C8H18As2O4 (C2/m) by r2SCAN+rVV10 → electron effective mass 4.11 m0